Simulation summary

TeSe2O6 (P2_1/c, no. 14) by MACE-MPA-0 (machine-learned potential) → bulk modulus 36 GPa
NiScLiSi (F-43m, no. 216), Pb_{Si} center, 1 in every 8 substituted by HISS → computed widest gap near the Fermi level 0.837 eV, computed gap between filled and empty levels 0.837 eV
Al3In4P6Sb (P1, no. 1), Se_{P} center (site 1 of 6), 1 in every 12 substituted by PBEsol (remark: doubtful) → substitution energy 0.4 eV
PdBaGe (P2_13, no. 198) by PBEsol → density of states within about 0.4 eV of the Fermi level 0.335 states/eV per atom, shear modulus (Hill average) 20.59 GPa, Young's modulus (Hill average) 55.77 GPa, elastic constant C11 85.11 GPa, elastic constant C12 53.26 GPa, elastic constant C44 24.45 GPa
Ga2PtCa (Cmcm, no. 63) by PET-OMAD-S (machine-learned potential) → bulk modulus 72 GPa
gamma-Nb4N3 (I4/mmm), Se substituting for N (site 1 of 2), 1 in 15 by PBEsol → substitution energy 4.4 eV
Ga3PtSr (Cmcm, no. 63) by MACE-MPA-0 (machine-learned potential) → bulk modulus 51 GPa
Cr3Si-type trimolybdenum silicide, Pt_{Si} center, 1 in every 8 substituted by HSE06 → substitution energy 0.9 eV
GaCoRuSi (F-43m, no. 216), Ga_{Si}^{0} center, 32 atoms per supercell by r2SCAN → density of states within about 0.4 eV of the Fermi level 0.386 states/eV per atom
ScLuS2Br2, two-dimensional crystal by PBEsol (remark: doubtful) → electron affinity 4.5 eV
BaCF(010) surface (C2/m, no. 12), thickness t = 4.3 Å by r2SCAN+rVV10 → surface energy 0.6 J/m2
Pt2TiSe3Te3 (P3m1, no. 156), P_{Te} center (site 1 of 3), 1 in every 12 substituted by r2SCAN+D3(BJ) → substitution energy 0.6 eV
AlCu4WTi2(010) surface (P2_1/m, no. 11), thickness t = 5.0 Å by PBEsol → work function 3.9 eV
SnPt2Sr2(100) surface (C2/c, no. 15), thickness t = 9.8 Å by r2SCAN → mean distance to the nearest neighbour 2.847 Å, distance between the film's outermost nuclei 8.395 Å, shortest distance between two atoms 2.673 Å
CuSc4C2Sb (P-6m2, no. 187), Sn_{Sb} center, 1 in every 4 substituted by r2SCAN (remark: doubtful: the cells may differ in a second way, such as a distortion that only some of them made, so their differences needn't come from the stated change) → mean distance from the doped site to its 12 nearest neighbours 3.245 Å
GaMg2Ba2(001) surface (C2/c, no. 15), thickness t = 11.2 Å by r2SCAN → mean distance to the nearest neighbour 3.028 Å, distance between the film's outermost nuclei 10.12 Å, shortest distance between two atoms 2.661 Å